DFT results

Sc2In2AlGaN6 [Pmm2, orthorhombic], Hg on the In site (site 2 of 2), site fraction 1/4; SevenNet-0 (machine-learned potential); substitution energy 2.06 eV
MgMnRh4O8 [F-43m, cubic]; PBE; volume 11.5 Å³/atom